First-principles data

In-Ga-Zn oxide (amorphous, 3:1:2 metal atomic ratio), O atom (bonded to 2 In and 1 Ga; 3.17 Å from the defect) at an O vacancy holding one H (charge +1; as H on metal; the missing O was bonded to 3 In; nearest metals In at 2.0 Å, In at 2.0 Å, In at 2.2 Å, Ga at 3.5 Å and Zn at 3.7 Å)
functional: HSE06 on r2SCAN geometries
remark: such values missed their lab check; a learned potential made the glass
¹⁷O quadrupolar coupling constant C_Q: 5.13 MHz

hydroxylated monoclinic ZrO2(-111), with 4.5 bridging OH per nm², tricarbonyl(trimethylenemethane)ruthenium adsorbed on a full inhibitor layer of butanal (bound by butanal + H* → C4H9O*; 3.0 per nm²), 1.33 nm² cell
functional: transition-state theory on optB88-vdW//r2SCAN+rVV10
remark: not checked against measurements; with estimated vibrations
activation energy for molecular desorption from the Arrhenius equation at 250 °C: 0.64 eV
log10 of the molecular desorption rate constant in s⁻¹ at 150 °C: 9.9
log10 of the molecular desorption rate constant in s⁻¹ at 250 °C: 11.4
log10 of the molecular desorption rate constant in s⁻¹ at 350 °C: 12.4

Si-I, interstitial iron (Fe_{i}), charge 0, spin 1, about Td symmetry, nucleus: Si with 4 Si at 2.36 Å, 5.94 Å from the atom with the most spin, mean of 12 alike
functional: PBEsol on HSE06 geometries
integrated spin magnetization in the atom's Voronoi volume: 0.002 electrons

formation of C2H4* and H* from C2H5* on the Al/Ni-terminated NiAl(110) slab with CN preadsorbed at a surface density of 4.3 nm⁻², 0.94 nm² cell
functional: rev-vdW-DF2
remark: not checked against measurements; the search may have missed a lower arrangement of the layer
ΔE_rxn (species adsorbed separately): 0.13 eV

gaseous La(vinyl)Cl2, name: dichloro(vinyl)lanthanum
functional: ωB97M-V//ωB97X-D3(BJ)
root-mean-square orbital radius r_rms of the electron removed by vertical ionization: 1.6 Å

formation of [Ti(C2O4)(OH)2(H2O)2] from [Ti(OH)4(H2O)2] and C2H2O4 in aqueous solution with release of 2 H2O, ligand, in any protonation state: oxalate
functional: r2SCAN-D4/SMD//B3LYP-D4 with no outer waters
remark: not checked against measurements, and ωB97M-V/SMD's mean absolute error on binding constants is 8.1 log units
log Keq at 25 °C: 13.8

(110) surface of molybdenum with a 2×1 superstructure of oxygen in threefold hollows at half-monolayer coverage, surface Mo atom (bonded to O and 10 Mo, and to O of the adsorbate; 1.0 Å below the adsorbate-free surface's top heavy atom) beside intact adsorbed CO2, coverage 0.89 per nm²
functional: RPBE ΔSCF on r2SCAN+rVV10 geometries
Mo 3d5/2 binding energy (referenced to the Fermi level, calibrated to one measured line): 228.25 eV
Mo 3d5/2 chemical shift referenced to the substrate's own Mo 3d5/2 line: 0.35 eV

an O vacancy in a stack of amorphous HfO2 between TiN(001) electrodes, 2.0 Å from the electrode's outer plane at interface 1, at a site bonded to 2 Hf + 1 Ti, 8.6×10¹³ per cm²
functional: r²SCAN
remark: one site in one model; only its sign was checked against measurements
ΔSBH for electrons (positive = increase in effective work function): -0.03 eV

Ta (No. 229), Zr_Ta at the (112) CTB, after sliding sideways from the ideal structure
functional: r²SCAN
net atomic charge of Zr from Bader analysis, site nearest the fault plane: 0.96 e
distance between zirconium and its closest atom, for Zr on the site nearest the fault plane: 2.853 Å
Bader charge on Zr in the bulk-like region far from the fault: 0.95 e
nearest-neighbor distance of Zr far from the fault: 2.916 Å
relaxation volume far from the fault: 4.0 Å³

amorphous indium zinc oxide (1:2 In:Zn) with one O replaced by F, at an O site originally bonded to Zn at 1.95 Å, Zn at 2.03 Å, In at 2.12 Å, In at 2.51 Å, Fermi level at the conduction band minimum, against ½F2 and ½O2
functional: HSE06 (relaxed in HSE06)
remark: a learned potential made the glass; not checked against measurements; one site in one model
defect formation energy, q = +1: -1.50 eV
defect formation energy, q = -1: 0.34 eV

aqueous half-reaction [WO(OH)(H2O)4]²⁺ + e⁻ ⇌ [W(OH)3(H2O)3]⁺
functional: PBE0-D3(BJ)/SMD//B3LYP-D4 with no outer waters and a literature proton hydration energy
remark: the same calculation in ωB97M-V/SMD missed its lab check; the method's mean absolute error on like measurements is 0.38 V
standard reduction potential vs. SHE: -0.30 V

CF3COOH adsorbed on amorphous HfO2 with 6.7 OH per nm², coverage 0.84 per nm², intact
functional: RPBE-D3//r2SCAN+rVV10
remark: not checked against measurements; one small patch, and a learned potential made the glass; at best metastable, as a reacted form is lower in r2SCAN+rVV10; a bond of the surface opens
binding energy to the surface (negative if bound): -0.47 eV

amorphous Al2O3 on an amorphous In3GaZn2O8 substrate, Ga atom (bonded to 4 O at 1.81 to 1.90 Å; 2.5 Å from the defect's centre; 3.3 Å into the amorphous In3GaZn2O8 from the interface) at an O vacancy (charge +2; 2.8 Å into the amorphous In3GaZn2O8 from the interface) in a stack
functional: HSE06 ΔSCF
remark: atoms' shifts narrowly missed their lab check; one small model of the interface; includes a wider rearrangement of the stack; atoms move off their sites
Ga 2p BE shift vs. the same atom without the defect: -0.09 eV

As(OEt)3 adsorbed on hydroxylated α-Al2O3(0001), with 15.3 bridging OH per nm², coverage 0.73 per nm², intact
functional: r2SCAN+rVV10
E_def(surface): 0.10 eV
distortion energy of the adsorbate, E_dist,ads: 0.11 eV
interaction energy between the distorted adsorbate and distorted surface: -1.31 eV
nonlocal dispersion contribution to the adsorption energy: -0.61 eV

oxygen vacancy (V_O) in the vicinity of the Si4O5N2/Si(001) interface, 1.9 Å into the amorphous Si4O5N2 from interface 1, total charge 0, reaction: Si-Si + H2 → Si-H + H-Si
functional: r²SCAN
remark: one path at one site in one model; only H's modes are counted; not checked against measurements
ZPE correction to Ea,fwd with ordinary hydrogen (protium): -0.029 eV
ZPE correction to the forward barrier (D): -0.021 eV
ΔZPE‡_rev (H): -0.115 eV
ΔZPE of the reverse barrier with deuterium: -0.081 eV
reaction ZPE change, products minus reactants, with ¹H: 0.086 eV
zero-point energy correction to the reaction energy, with deuterium: 0.061 eV

gaseous (CH2SiCl2)2, name: 1,1,3,3-tetrachloro-1,3-disilacyclobutane
functional: ωB97M-V without VV10//ωB97X-D3(BJ)
molecular dipole moment: 0.04 D
mean static electronic polarizability ⟨α⟩: 18.3 Å³